DFT results

[r2SCAN] rhombohedral LaAlO3 [R-3c], N on O's site, in its lowest form at each charge (remark: rough, as the host's stress is far from linear; not checked against measurements): algebraically smallest eigenvalue of Pij, the elastic dipole tensor, in the -1 charge state with EF at the valence-band edge (positive if the crystal expands) = 2.0 eV, intermediate principal component of the defect elastic dipole in charge state -1, Fermi energy at the valence-band maximum, positive for a defect that expands the host = 2.5 eV, P1 in the -1 charge state for EF = Ev (elastic dipole principal values ordered P1 ≥ P2 ≥ P3, positive for dilatation of the crystal) = 6.4 eV
[PBEsol] 4H-CSi, Al at an interstitial site (Al_{i}), at the global minimum of its migration energy profile (remark: a rival form or path lies close; not checked against measurements): algebraically smallest eigenvalue of Pij, the elastic dipole tensor, in the +1 charge state with EF at the valence-band edge (positive if the crystal expands) = 17.2 eV, intermediate principal component of the defect elastic dipole in charge state +1, Fermi energy at the valence-band maximum, positive for a defect that expands the host = 18.8 eV, P1 in the +1 charge state for EF = Ev (elastic dipole principal values ordered P1 ≥ P2 ≥ P3, positive for dilatation of the crystal) = 23.2 eV
[r2SCAN] c-Si, C–C complex (C_{i}–C_{Si}), most stable geometry for each charge state (remark: the spin is unsure): minimum principal component of the elastic dipole tensor for q = 0 (positive = expansive) = -9.1 eV, second-largest principal component of the elastic dipole tensor for charge state 0 (positive if the defect expands the lattice) = -9.1 eV, largest principal value of the elastic dipole tensor in charge state 0 (positive for lattice expansion) = 5.9 eV
[r2SCAN] beta-N4Si3, Ge substitutional on N (Ge_{N}), most stable geometry for each charge state (remark: not checked against measurements): algebraically smallest eigenvalue of Pij, the elastic dipole tensor, in the +1 charge state with EF at the valence-band edge (positive if the crystal expands) = 4.5 eV, intermediate principal component of the defect elastic dipole in charge state +1, Fermi energy at the valence-band maximum, positive for a defect that expands the host = 35.9 eV, P1 in the +1 charge state for EF = Ev (elastic dipole principal values ordered P1 ≥ P2 ≥ P3, positive for dilatation of the crystal) = 35.9 eV
[DD-r2SCAN] cubic BN [F-43m, #216], vacancy–O complex (V_{B}–O_{N}), most stable geometry for each charge state (remark: not checked against measurements): minimum principal component of the elastic dipole tensor for q = 0 (positive = expansive) = -1.6 eV, second-largest principal component of the elastic dipole tensor for charge state 0 (positive if the defect expands the lattice) = -1.6 eV, largest principal value of the elastic dipole tensor in charge state 0 (positive for lattice expansion) = 7.4 eV
[PBEsol] MnP-type NiSi [Pnma], Ga on Ni's site next to a vacancy of Ni, in the lowest form on its migration path (remark: a rival form or path lies close; not checked against measurements): lowest eigenvalue of the elastic dipole tensor (positive for lattice expansion) = -0.3 eV, middle principal value of the elastic dipole tensor Pij (positive = expands the crystal) = 2.2 eV, elastic dipole tensor, max. principal value (> 0 for expansion) = 5.7 eV
[r2SCAN] fcc Cu, Ta–vacancy pair (V_{Cu}–Ta_{Cu}), at the global minimum of its migration energy profile (remark: a rival form or path lies close; the same calculation in PBEsol missed its lab check): lowest eigenvalue of the elastic dipole tensor (positive for lattice expansion) = 0.2 eV, middle principal value of the elastic dipole tensor Pij (positive = expands the crystal) = 3.2 eV, elastic dipole tensor, max. principal value (> 0 for expansion) = 4.5 eV
[DD-r2SCAN] zinc-blende GeSi [F-43m, #216], Cd substitutional on Si (Cd_{Si}), ordered alloy, lowest-energy configuration for each charge state (remark: the spin is unsure; not checked against measurements): minimum principal component of the elastic dipole tensor for q = 0 (positive = expansive) = 3.6 eV, second-largest principal component of the elastic dipole tensor for charge state 0 (positive if the defect expands the lattice) = 3.6 eV, largest principal value of the elastic dipole tensor in charge state 0 (positive for lattice expansion) = 11.4 eV
[HSE06] cubic In2O3, Co substitutional on In (Co_{In}), most stable geometry for each charge state (remark: the supercell may bias an open shell's anisotropy; not checked against measurements): algebraically smallest eigenvalue of Pij, the elastic dipole tensor, in the -1 charge state with EF at the valence-band edge (positive if the crystal expands) = -3.7 eV, intermediate principal component of the defect elastic dipole in charge state -1, Fermi energy at the valence-band maximum, positive for a defect that expands the host = -3.4 eV, P1 in the -1 charge state for EF = Ev (elastic dipole principal values ordered P1 ≥ P2 ≥ P3, positive for dilatation of the crystal) = -3.4 eV
[r2SCAN] monoclinic Ga2O3, Cu at an interstitial site (Cu_{i}), at the global minimum of its migration energy profile (remark: a rival form or path lies close; the supercell may bias an open shell's anisotropy; not checked against measurements): algebraically smallest eigenvalue of Pij, the elastic dipole tensor, in the +2 charge state with EF at the valence-band edge (positive if the crystal expands) = 6.1 eV, intermediate principal component of the defect elastic dipole in charge state +2, Fermi energy at the valence-band maximum, positive for a defect that expands the host = 13.9 eV, P1 in the +2 charge state for EF = Ev (elastic dipole principal values ordered P1 ≥ P2 ≥ P3, positive for dilatation of the crystal) = 22.6 eV
[HSE06] wurtzite AlN, vacancy–S complex (V_{N}–S_{N}), at the global minimum of its migration energy profile (remark: the pair may not be bound; a rival form or path lies close; not checked against measurements): algebraically smallest eigenvalue of Pij, the elastic dipole tensor, in the +2 charge state with EF at the valence-band edge (positive if the crystal expands) = 9.2 eV, intermediate principal component of the defect elastic dipole in charge state +2, Fermi energy at the valence-band maximum, positive for a defect that expands the host = 10.0 eV, P1 in the +2 charge state for EF = Ev (elastic dipole principal values ordered P1 ≥ P2 ≥ P3, positive for dilatation of the crystal) = 24.3 eV
[DD-r2SCAN] α-Al2O3 [R-3c], F on O's site next to F on O's site, in its lowest form at each charge (remark: not checked against measurements): algebraically smallest eigenvalue of Pij, the elastic dipole tensor, in the -2 charge state with EF at the valence-band edge (positive if the crystal expands) = 6.9 eV, intermediate principal component of the defect elastic dipole in charge state -2, Fermi energy at the valence-band maximum, positive for a defect that expands the host = 26.1 eV, P1 in the -2 charge state for EF = Ev (elastic dipole principal values ordered P1 ≥ P2 ≥ P3, positive for dilatation of the crystal) = 43.0 eV